## amorphous In-Ga mixed oxide with a molar In-to-Ga ratio of 1:5, O atom (bonded to 3 Ga; 2.92 Å from the defect) at an O vacancy (charge 0; the missing O was bonded to 1 In and 2 Ga; nearest metals Ga at 1.6 Å, Ga at 2.1 Å, In at 2.2 Å, Ga at 3.0 Å and Ga at 3.3 Å)
r2SCAN results
remark: not checked against measurements; a learned potential made the glass; with the core hole its sign may differ
O 1s binding energy shift without final-state effects, relative to the O average in the defect-free film: -0.28 eV
O 1s BE shift (initial state only, same atom, defective minus pristine): -0.11 eV

## amorphous In-Zn oxide (In:Zn = 1:3), O atom (bonded to 2 In and 2 Zn; 2.70 Å from the defect) at an O vacancy holding one H (charge -1; as H on metal; the missing O was bonded to 1 In and 3 Zn; nearest metals Zn at 1.3 Å, In at 2.0 Å, Zn at 2.1 Å, Zn at 2.3 Å and Zn at 3.1 Å)
r2SCAN results
remark: not checked against measurements; a learned potential made the glass; it may ionize in a larger cell; metals trap two of the electrons, and in HSE06 such forms are almost never as stable as charge +1; without the cell's charged background, about 0.2 eV higher per unit of positive charge; with the core hole its sign may differ
O 1s binding energy shift without final-state effects, relative to the O average in the defect-free film: 0.17 eV
O 1s BE shift (initial state only, same atom, defective minus pristine): 0.12 eV

## amorphous phase of In-Ga-Zn-O with 5:1:6 cation stoichiometry, O atom (bonded to 2 In and 2 Zn; 2.74 Å from the defect) at an O vacancy holding one H (charge +1; as H on metal; the missing O was bonded to 3 In and 1 Zn; nearest metals Zn at 2.0 Å, In at 2.3 Å, In at 2.4 Å, In at 2.8 Å and In at 2.8 Å)
r2SCAN results
remark: not checked against measurements; a learned potential made the glass; without the cell's charged background, about 0.2 eV higher per unit of positive charge; with the core hole its sign may differ
O 1s binding energy shift without final-state effects, relative to the O average in the defect-free film: -0.55 eV
O 1s BE shift (initial state only, same atom, defective minus pristine): -0.09 eV

## amorphous In-Ga mixed oxide with a molar In-to-Ga ratio of 1:2, O atom (bonded to 1 In and 2 Ga; 2.79 Å from the defect) at interstitial H (charge -1; as H on metal; nearest metals Ga at 1.7 Å, In at 1.9 Å, Ga at 3.1 Å, Ga at 3.2 Å and In at 3.2 Å)
r2SCAN results
remark: not checked against measurements; a learned potential made the glass; usually not the lowest form at this charge; includes a lasting rearrangement of the glass; without the cell's charged background, about 0.2 eV higher per unit of positive charge; with the core hole its sign may differ
O 1s binding energy shift without final-state effects, relative to the O average in the defect-free film: -0.20 eV
O 1s BE shift (initial state only, same atom, defective minus pristine): 0.06 eV

## amorphous In-Zn oxide (In:Zn = 1:2), O atom (bonded to 4 Zn; 3.28 Å from the defect) at an O vacancy (charge +2; the missing O was bonded to 2 In and 2 Zn; nearest metals Zn at 2.3 Å, Zn at 2.3 Å, In at 2.7 Å, In at 3.0 Å and Zn at 3.0 Å)
r2SCAN results
remark: not checked against measurements; a learned potential made the glass; without the cell's charged background, about 0.2 eV higher per unit of positive charge; with the core hole its sign may differ
O 1s binding energy shift without final-state effects, relative to the O average in the defect-free film: -0.20 eV
O 1s BE shift (initial state only, same atom, defective minus pristine): -0.03 eV

## amorphous phase of In-Ga-Zn-O with 1:1:4 cation stoichiometry, O atom (bonded to 1 In and 3 Zn; 3.77 Å from the defect) at an O vacancy (charge +2; the missing O was bonded to 2 In and 2 Zn; nearest metals Zn at 2.2 Å, Zn at 2.2 Å, Ga at 2.7 Å, In at 2.8 Å and In at 2.9 Å)
r2SCAN results
remark: not checked against measurements; a learned potential made the glass; without the cell's charged background, about 0.2 eV higher per unit of positive charge; with the core hole its sign may differ
O 1s binding energy shift without final-state effects, relative to the O average in the defect-free film: -0.12 eV
O 1s BE shift (initial state only, same atom, defective minus pristine): 0.20 eV

## underdense amorphous InGaZnO4 of density 4.75 g/cm³, O atom (bonded to 1 In, 1 Ga and 1 Zn; 3.40 Å from the defect) at two interstitial H from a split H2 (charge 0; as one H on metal and a hydroxyl; the metals nearest to either H are In at 1.7 Å, Zn at 2.4 Å, Zn at 2.4 Å, In at 2.8 Å and Zn at 3.4 Å)
r2SCAN results
remark: not checked against measurements; a learned potential made the glass; the structure isn't a minimum in HSE06; with the core hole its sign may differ
O 1s binding energy shift without final-state effects, relative to the O average in the defect-free film: -0.58 eV
O 1s BE shift (initial state only, same atom, defective minus pristine): -0.20 eV

## amorphous phase of In-Ga-Zn-O with 10:1:1 cation stoichiometry, O atom (bonded to 4 In; 3.28 Å from the defect) at an O vacancy with one H 2.5 Å away (charge -1; as H on metal; the missing O was bonded to 2 In and 1 Ga; the metals nearest to the vacant site are In at 1.4 Å, Ga at 1.6 Å, In at 2.2 Å, In at 3.2 Å and In at 3.5 Å)
r2SCAN results
remark: not checked against measurements; a learned potential made the glass; metals trap two of the electrons, and in HSE06 such forms are almost never as stable as charge +1; without the cell's charged background, about 0.2 eV higher per unit of positive charge; with the core hole its sign may differ
O 1s binding energy shift without final-state effects, relative to the O average in the defect-free film: 0.30 eV
O 1s BE shift (initial state only, same atom, defective minus pristine): 0.26 eV

## amorphous phase of In-Ga-Zn-O with 3:1:2 cation stoichiometry, O atom (bonded to 2 In, 1 Ga and 1 Zn; 3.33 Å from the defect) at interstitial H (charge +1; as a hydroxyl; nearest metals Zn at 2.4 Å, In at 2.5 Å, Zn at 2.7 Å, In at 2.8 Å and Ga at 2.8 Å)
r2SCAN results
remark: not checked against measurements; a learned potential made the glass; without the cell's charged background, about 0.2 eV higher per unit of positive charge; with the core hole its sign may differ
O 1s binding energy shift without final-state effects, relative to the O average in the defect-free film: -0.20 eV
O 1s BE shift (initial state only, same atom, defective minus pristine): 0.02 eV

## amorphous phase of In-Ga-Zn-O with 1:1:2 cation stoichiometry, O atom (bonded to 2 In and 2 Zn; 3.86 Å from the defect) at interstitial H (charge -1; as a hydroxyl; nearest metals Zn at 2.4 Å, Zn at 2.5 Å, Zn at 2.6 Å, Zn at 2.7 Å and In at 2.8 Å)
r2SCAN results
remark: not checked against measurements; a learned potential made the glass; it may ionize in a larger cell; metals trap two of the electrons, and in HSE06 such forms are almost never as stable as charge +1; without the cell's charged background, about 0.2 eV higher per unit of positive charge; with the core hole its sign may differ
O 1s binding energy shift without final-state effects, relative to the O average in the defect-free film: 0.16 eV
O 1s BE shift (initial state only, same atom, defective minus pristine): 0.04 eV

## amorphous Ga-Zn mixed oxide with a molar Ga-to-Zn ratio of 1:5, O atom (bonded to 1 Ga and 3 Zn; 3.25 Å from the defect) at interstitial H (charge +1; as a hydroxyl; nearest metals Ga at 2.4 Å, Zn at 2.4 Å, Zn at 2.5 Å, Ga at 2.6 Å and Zn at 2.7 Å)
r2SCAN results
remark: not checked against measurements; a learned potential made the glass; without the cell's charged background, about 0.2 eV higher per unit of positive charge; with the core hole its sign may differ
O 1s binding energy shift without final-state effects, relative to the O average in the defect-free film: 0.21 eV
O 1s BE shift (initial state only, same atom, defective minus pristine): 0.15 eV

## amorphous In-Ga-Zn oxide (In:Ga:Zn = 2:1:2), O atom (bonded to 1 In and 2 Zn; 3.06 Å from the defect) at an O vacancy (charge +2; the missing O was bonded to 2 In and 1 Zn; nearest metals In at 2.3 Å, Zn at 2.6 Å, Zn at 2.8 Å, In at 2.9 Å and Zn at 3.2 Å)
r2SCAN results
remark: not checked against measurements; a learned potential made the glass; without the cell's charged background, about 0.2 eV higher per unit of positive charge; with the core hole its sign may differ
O 1s binding energy shift without final-state effects, relative to the O average in the defect-free film: 0.65 eV
O 1s BE shift (initial state only, same atom, defective minus pristine): 0.41 eV

## amorphous In-Ga oxide (In:Ga = 2:1), O atom (bonded to 2 In and 1 Ga; 2.75 Å from the defect) at an O vacancy holding one H (charge +1; as H on metal; the missing O was bonded to 2 In and 1 Ga; nearest metals In at 1.9 Å, Ga at 2.0 Å, In at 2.5 Å, In at 3.4 Å and In at 3.4 Å)
r2SCAN results
remark: not checked against measurements; a learned potential made the glass; without the cell's charged background, about 0.2 eV higher per unit of positive charge; with the core hole its sign may differ
O 1s binding energy shift without final-state effects, relative to the O average in the defect-free film: -0.45 eV
O 1s BE shift (initial state only, same atom, defective minus pristine): 0.24 eV

## amorphous In-Ga mixed oxide with a molar In-to-Ga ratio of 1:1, O atom (bonded to 2 In and 1 Ga; 2.95 Å from the defect) at an O vacancy (charge +2; the missing O was bonded to 3 In and 1 Ga; nearest metals In at 2.3 Å, Ga at 2.4 Å, In at 2.6 Å, In at 2.8 Å and In at 3.8 Å)
r2SCAN results
remark: not checked against measurements; a learned potential made the glass; without the cell's charged background, about 0.2 eV higher per unit of positive charge; with the core hole its sign may differ
O 1s binding energy shift without final-state effects, relative to the O average in the defect-free film: 0.42 eV
O 1s BE shift (initial state only, same atom, defective minus pristine): 0.28 eV

## amorphous In-Ga-Zn oxide (In:Ga:Zn = 3:2:1), O atom (bonded to 1 In and 2 Ga; 3.45 Å from the defect) at interstitial H (charge +1; as a hydroxyl; nearest metals Ga at 2.5 Å, In at 2.6 Å, In at 2.8 Å, In at 3.1 Å and In at 3.3 Å)
r2SCAN results
remark: not checked against measurements; a learned potential made the glass; without the cell's charged background, about 0.2 eV higher per unit of positive charge; with the core hole its sign may differ
O 1s binding energy shift without final-state effects, relative to the O average in the defect-free film: 0.44 eV
O 1s BE shift (initial state only, same atom, defective minus pristine): 0.35 eV

## amorphous phase of In-Ga-Zn-O with 5:1:3 cation stoichiometry, O atom (bonded to 4 In; 3.62 Å from the defect) at an O vacancy holding one H (charge +1; as H on metal; the missing O was bonded to 2 In and 2 Zn; nearest metals In at 1.9 Å, Zn at 2.0 Å, Zn at 2.4 Å, In at 2.6 Å and Ga at 3.5 Å)
r2SCAN results
remark: not checked against measurements; a learned potential made the glass; without the cell's charged background, about 0.2 eV higher per unit of positive charge; with the core hole its sign may differ
O 1s binding energy shift without final-state effects, relative to the O average in the defect-free film: -0.19 eV
O 1s BE shift (initial state only, same atom, defective minus pristine): -0.04 eV

## amorphous phase of In-Ga-Zn-O with 2:1:1 cation stoichiometry, O atom (bonded to 3 In and 1 Zn; 2.71 Å from the defect) at an O vacancy with one H 2.3 Å away (charge -1; as H on metal; the missing O was bonded to 1 In, 1 Ga and 1 Zn; the metals nearest to the vacant site are Ga at 1.6 Å, In at 1.8 Å, Zn at 2.6 Å, Zn at 2.9 Å and Ga at 3.4 Å)
r2SCAN results
remark: not checked against measurements; a learned potential made the glass; metals trap two of the electrons, and in HSE06 such forms are almost never as stable as charge +1; without the cell's charged background, about 0.2 eV higher per unit of positive charge; with the core hole its sign may differ
O 1s binding energy shift without final-state effects, relative to the O average in the defect-free film: -0.20 eV
O 1s BE shift (initial state only, same atom, defective minus pristine): -0.23 eV

## amorphous Ga-Zn mixed oxide with a molar Ga-to-Zn ratio of 5:1, O atom (bonded to 2 Ga and 1 Zn; 2.50 Å from the defect) at an O vacancy (charge +2; the missing O was bonded to 3 Ga; nearest metals Ga at 2.3 Å, Ga at 2.3 Å, Ga at 2.9 Å, Ga at 3.0 Å and Zn at 3.3 Å)
r2SCAN results
remark: not checked against measurements; a learned potential made the glass; includes a lasting rearrangement of the glass; without the cell's charged background, about 0.2 eV higher per unit of positive charge; with the core hole its sign may differ
O 1s binding energy shift without final-state effects, relative to the O average in the defect-free film: -0.11 eV
O 1s BE shift (initial state only, same atom, defective minus pristine): 0.47 eV

## amorphous Ga-Zn mixed oxide with a molar Ga-to-Zn ratio of 2:1, O atom (bonded to 2 Ga and 1 Zn; 3.00 Å from the defect) at an O vacancy (charge 0; the missing O was bonded to 3 Ga; nearest metals Ga at 1.4 Å, Ga at 2.2 Å, Ga at 2.8 Å, Zn at 3.3 Å and Ga at 3.3 Å)
r2SCAN results
remark: not checked against measurements; a learned potential made the glass; with the core hole its sign may differ
O 1s binding energy shift without final-state effects, relative to the O average in the defect-free film: -0.06 eV
O 1s BE shift (initial state only, same atom, defective minus pristine): -0.21 eV

## amorphous phase of In-Ga-Zn-O with 4:1:1 cation stoichiometry, O atom (bonded to 3 In; to 4 In without the defect; 3.24 Å from the defect) at an O vacancy with one H 3.5 Å away (charge -1; as H on metal; the missing O was bonded to 2 In and 1 Ga; the metals nearest to the vacant site are In at 1.7 Å, In at 1.8 Å, In at 2.1 Å, In at 3.0 Å and In at 3.6 Å)
r2SCAN results
remark: not checked against measurements; a learned potential made the glass; it may ionize in a larger cell; metals trap two of the electrons, and in HSE06 such forms are almost never as stable as charge +1; without the cell's charged background, about 0.2 eV higher per unit of positive charge; with the core hole its sign may differ
O 1s binding energy shift without final-state effects, relative to the O average in the defect-free film: -0.46 eV
O 1s BE shift (initial state only, same atom, defective minus pristine): -0.19 eV

## amorphous phase of In-Ga-Zn-O with 3:1:1 cation stoichiometry, O atom (bonded to 3 In; to 4 In without the defect; 3.62 Å from the defect) at an O vacancy holding two H (charge 0; as two H on metals; the missing O was bonded to 2 In and 1 Ga; nearest metals In at 1.8 Å, Ga at 2.0 Å, In at 2.9 Å, Zn at 3.1 Å and In at 3.3 Å)
r2SCAN results
remark: not checked against measurements; a learned potential made the glass; includes a lasting rearrangement of the glass; with the core hole its sign may differ
O 1s binding energy shift without final-state effects, relative to the O average in the defect-free film: 0.12 eV
O 1s BE shift (initial state only, same atom, defective minus pristine): -0.28 eV

## amorphous phase of In-Ga-Zn-O with 1:3:6 cation stoichiometry, O atom (bonded to 1 In, 1 Ga and 1 Zn; 2.68 Å from the defect) at an O vacancy (charge +2; the missing O was bonded to 1 Ga and 3 Zn; nearest metals Zn at 2.0 Å, Zn at 2.5 Å, Zn at 2.8 Å, Zn at 2.8 Å and Ga at 3.0 Å)
r2SCAN results
remark: not checked against measurements; a learned potential made the glass; includes a lasting rearrangement of the glass; without the cell's charged background, about 0.2 eV higher per unit of positive charge; with the core hole its sign may differ
O 1s binding energy shift without final-state effects, relative to the O average in the defect-free film: 0.32 eV
O 1s BE shift (initial state only, same atom, defective minus pristine): 0.28 eV

## amorphous Ga2O3, O atom (bonded to 4 Ga; 3.99 Å from the defect) at interstitial H (charge +1; as a hydroxyl; nearest metals Ga at 2.3 Å, Ga at 2.4 Å, Ga at 2.7 Å, Ga at 2.7 Å and Ga at 3.0 Å)
r2SCAN results
remark: not checked against measurements; a learned potential made the glass; without the cell's charged background, about 0.2 eV higher per unit of positive charge; with the core hole its sign may differ
O 1s binding energy shift without final-state effects, relative to the O average in the defect-free film: 0.89 eV
O 1s BE shift (initial state only, same atom, defective minus pristine): 0.17 eV

## amorphous In-Zn oxide (In:Zn = 1:5), O atom (bonded to 4 Zn; 2.49 Å from the defect) at an O vacancy holding one H (charge -1; as H on metal; the missing O was bonded to 4 Zn; nearest metals Zn at 1.9 Å, Zn at 1.9 Å, Zn at 2.0 Å, Zn at 2.5 Å and In at 3.0 Å)
r2SCAN results
remark: not checked against measurements; a learned potential made the glass; it may ionize in a larger cell; metals trap two of the electrons, and in HSE06 such forms are almost never as stable as charge +1; without the cell's charged background, about 0.2 eV higher per unit of positive charge; with the core hole its sign may differ
O 1s binding energy shift without final-state effects, relative to the O average in the defect-free film: 0.21 eV
O 1s BE shift (initial state only, same atom, defective minus pristine): 0.39 eV

## amorphous phase of In-Ga-Zn-O with 2:3:1 cation stoichiometry, O atom (bonded to 1 In and 2 Ga; 3.88 Å from the defect) at an O vacancy holding one H (charge -1; as H on metal; the missing O was bonded to 2 In, 1 Ga and 1 Zn; nearest metals In at 1.7 Å, Zn at 2.2 Å, Ga at 2.3 Å, In at 3.1 Å and Ga at 3.4 Å)
r2SCAN results
remark: not checked against measurements; a learned potential made the glass; it may ionize in a larger cell; metals trap two of the electrons, and in HSE06 such forms are almost never as stable as charge +1; without the cell's charged background, about 0.2 eV higher per unit of positive charge; with the core hole its sign may differ
O 1s binding energy shift without final-state effects, relative to the O average in the defect-free film: -0.48 eV
O 1s BE shift (initial state only, same atom, defective minus pristine): -0.15 eV

## amorphous phase of In-Ga-Zn-O with 1:4:1 cation stoichiometry, O atom (bonded to 3 Ga; 3.34 Å from the defect) at interstitial H (charge -1; as H on metal; nearest metals Ga at 1.7 Å, Zn at 1.9 Å, Ga at 2.5 Å, Ga at 2.6 Å and Ga at 3.2 Å)
r2SCAN results
remark: not checked against measurements; a learned potential made the glass; usually not the lowest form at this charge; without the cell's charged background, about 0.2 eV higher per unit of positive charge; with the core hole its sign may differ
O 1s binding energy shift without final-state effects, relative to the O average in the defect-free film: 0.59 eV
O 1s BE shift (initial state only, same atom, defective minus pristine): -0.10 eV

## amorphous Ga-Zn oxide (Ga:Zn = 1:1), O atom (bonded to 1 Ga and 3 Zn; 3.27 Å from the defect) at an O vacancy (charge 0; the missing O was bonded to 1 Ga and 2 Zn; nearest metals Zn at 1.4 Å, Ga at 1.7 Å, Zn at 1.9 Å, Ga at 3.1 Å and Ga at 3.4 Å)
r2SCAN results
remark: not checked against measurements; a learned potential made the glass; with the core hole its sign may differ
O 1s binding energy shift without final-state effects, relative to the O average in the defect-free film: 0.38 eV
O 1s BE shift (initial state only, same atom, defective minus pristine): -0.23 eV

## amorphous In-Zn mixed oxide with a molar In-to-Zn ratio of 2:1, O atom (bonded to 2 In and 2 Zn; 2.13 Å from the defect) at interstitial H (charge +1; as a hydroxyl; nearest metals Zn at 2.4 Å, In at 2.6 Å, Zn at 2.8 Å, In at 2.9 Å and In at 2.9 Å)
r2SCAN results
remark: not checked against measurements; a learned potential made the glass; without the cell's charged background, about 0.2 eV higher per unit of positive charge; with the core hole its sign may differ
O 1s binding energy shift without final-state effects, relative to the O average in the defect-free film: 0.28 eV
O 1s BE shift (initial state only, same atom, defective minus pristine): 0.17 eV

## amorphous In-Ga-Zn oxide (In:Ga:Zn = 1:2:1), O atom (bonded to 1 In, 2 Ga and 1 Zn; 3.61 Å from the defect) at interstitial H (charge -1; as H on metal; nearest metals Zn at 1.7 Å, Ga at 1.9 Å, Zn at 2.4 Å, Ga at 2.5 Å and In at 3.4 Å)
r2SCAN results
remark: not checked against measurements; a learned potential made the glass; usually not the lowest form at this charge; without the cell's charged background, about 0.2 eV higher per unit of positive charge; with the core hole its sign may differ
O 1s binding energy shift without final-state effects, relative to the O average in the defect-free film: 0.39 eV
O 1s BE shift (initial state only, same atom, defective minus pristine): -0.31 eV

## amorphous In2O3, O atom (bonded to 4 In; 3.26 Å from the defect) at interstitial H (charge -1; as a hydroxyl; nearest metals In at 2.7 Å, In at 2.8 Å, In at 2.9 Å, In at 3.2 Å and In at 3.7 Å)
r2SCAN results
remark: not checked against measurements; a learned potential made the glass; metals trap two of the electrons, and in HSE06 such forms are almost never as stable as charge +1; without the cell's charged background, about 0.2 eV higher per unit of positive charge; with the core hole its sign may differ
O 1s binding energy shift without final-state effects, relative to the O average in the defect-free film: 0.59 eV
O 1s BE shift (initial state only, same atom, defective minus pristine): 0.21 eV

## amorphous phase of In-Ga-Zn-O with 2:1:3 cation stoichiometry, O atom (bonded to 2 In and 2 Zn; 2.54 Å from the defect) at an O vacancy (charge 0; the missing O was bonded to 3 In and 1 Zn; nearest metals In at 1.9 Å, Zn at 2.3 Å, In at 2.4 Å, In at 2.5 Å and Zn at 2.8 Å)
r2SCAN results
remark: not checked against measurements; a learned potential made the glass; it may ionize in a larger cell; with the core hole its sign may differ
O 1s binding energy shift without final-state effects, relative to the O average in the defect-free film: 0.33 eV
O 1s BE shift (initial state only, same atom, defective minus pristine): 0.31 eV

## amorphous Ga-Zn mixed oxide with a molar Ga-to-Zn ratio of 1:2, O atom (bonded to 2 Ga and 2 Zn; 3.12 Å from the defect) at an O vacancy (charge 0; the missing O was bonded to 2 Ga and 2 Zn; nearest metals Ga at 1.5 Å, Zn at 1.5 Å, Ga at 1.9 Å, Zn at 2.9 Å and Ga at 3.5 Å)
r2SCAN results
remark: not checked against measurements; a learned potential made the glass; with the core hole its sign may differ
O 1s binding energy shift without final-state effects, relative to the O average in the defect-free film: 0.02 eV
O 1s BE shift (initial state only, same atom, defective minus pristine): 0.02 eV